Simulation summary

With r²SCAN, we obtain for a (111)-oriented surface of α-calcium fluoride (15.7 Å film) (remark: doubtful: it includes the strain energy of another functional's geometry) a surface energy of 0.48 J/m2. Measurements on it find a surface energy of 0.45 J/m² (single crystal, (111) face, low temperature, cleavage).

Calculations on a (001)-oriented surface of indium monotelluride (Fm-3m, No. 225) (12.6 Å film) with PBE yield an average nearest-neighbor distance ⟨dNN⟩ of 3.076 Å, a geometric slab thickness excluding atomic radii of 10.04 Å and a minimum interatomic distance of 3.039 Å.

With r²SCAN, we obtain for a neutral N interstitial in Ir3SnO8 (P2/m) (24-atom cell, from the pure elements) (remark: doubtful: it includes the strain energy of another functional's geometry) a defect formation energy of 4.37 eV.

With PBEsol, we obtain for HfZr3N4 (Pm-3m) a D(E) averaged from about 0.4 eV below to about 0.4 eV above EF of 0.318 states/eV per atom, a VRH shear modulus G of 164.4 GPa, a modulus of elasticity (Hill average) of 411.1 GPa, a Γ-point frequency of the computational cell's topmost phonon branch of 509.1 cm⁻¹, a formation energy referenced to the Fm-3m phases of HfN and ZrN of 0.397 meV atom⁻¹ and a νH of 0.250.

With MACE-MPA-0 (machine-learned potential), we obtain for Lu3 S4 Sc1 (Pm-3m, No. 221) a volume of 19.3 Å³ per atom.

With PET-MAD-S 1.6 (machine-learned potential), we obtain for SnGeSTe (Cm) an E_f of -0.21 eV/atom.

Calculations on an antimony substitutional on germanium (Sb_Ge) in C3 Ge1 Si4 (Amm2, No. 38) (1 in 4) with r²SCAN+SOC yield a D(E) averaged from about 0.4 eV below to about 0.4 eV above EF of 0.088 states/eV per atom.

Calculations on Ga6 In6 S6 Se1 Te5 (P31m, No. 157) with PET-OMat-S+D3(BJ) (machine-learned potential) yield a B0 of 26 GPa.

Calculations on a (100)-oriented surface of Mo1 Si2 Ti1 (Pmn2_1, No. 31) (7.9 Å film) with PBE (remark: doubtful: it includes the strain energy of another functional's geometry) yield a surface energy of 1.97 J/m2.

Calculations on P substituting for Ge (site 6 of 6) in SiGe (P1) (1 in 24) with r²SCAN (remark: doubtful) yield a substitution energy E_sub of 0.38 eV.

With PBE, we obtain for a (001)-oriented surface of orthorhombic zinc monoarsenide (11.5 Å film) a surface energy of 0.40 J/m2.

With HSE06@PBE, we obtain for a (100)-oriented surface of Cd2 F6 Hg1 (Immm, No. 71) (7.7 Å film) an ionization potential (IP) of 8.95 eV.

With PBE, we obtain for a (100)-oriented surface of Co1 Ge2 Mo1 (P2_1, No. 4) (9.6 Å film) a D(E) averaged from about 0.2 eV below to about 0.2 eV above EF of 0.760 states/eV per atom.

Calculations on Br4 Cl5 Cs3 P2 (P1, No. 1) with r²SCAN yield an E_f of -1.34 eV/atom.

Calculations on ZrTiNb2B8 (Cmmm) with PBEsol yield a D(E) averaged from about 0.4 eV below to about 0.4 eV above EF of 0.250 states/eV per atom and a formation energy referenced to the P6/mmm phases of ZrNb3B8 and ZrTi3B8 of -9.068 meV atom⁻¹.

With rev-vdW-DF2, we obtain for GeSb2STe3 (R3m) a volume of 28.9 Å³ per atom.